DFT results

Task: estimate the PET-OMat-S (machine-learned potential) result for Ni1 Se1 (F-43m) (lattice fixed to that of CuSe).
Answer: Voigt–Reuss–Hill shear modulus 9.32 GPa, VRH Young's modulus 26.28 GPa, elastic tensor component C11 56.76 GPa, elastic tensor component C12 45.00 GPa, elastic tensor component C44 12.69 GPa and Poisson's ratio (Voigt–Reuss–Hill average) 0.410